With ωB97M-V//ωB97X-D3(BJ), we obtain for gaseous W(CO)5(NMe3) (name: pentacarbonyl(trimethylamine)tungsten) a C 2p component of the MO hosting the attached electron after geometry relaxation of the anion of 55 %, an O 2p component of the MO hosting the attached electron after geometry relaxation of the anion of 23 %, a W 5d component of the MO hosting the attached electron after geometry relaxation of the anion of 9 %, an excess-electron orbital weight outside the occupied free-atom shells (relaxed anion) of 6 % and a root-mean-square orbital radius r_rms of the excess electron (relaxed anion) of 2.5 Å.